crystal & system & functional & remark & quadrupole coupling C_Q of ⁷¹Ga [MHz] \\
\hline
amorphous InGaZnO4 of low density (5.24 g/cm³) & Ga atom (bonded to 5 O; 3.59 Å from the defect) at interstitial H (charge -1; as a hydroxyl; nearest metals Zn at 2.4 Å, In at 2.7 Å, Zn at 2.8 Å, In at 2.9 Å and In at 2.9 Å) & LAK on r²SCAN geometries & such values missed their lab check; a learned potential made the glass; it may ionize in a larger cell; metals trap two of the electrons, and in HSE06 such forms are almost never as stable as charge +1 & 13.2 \\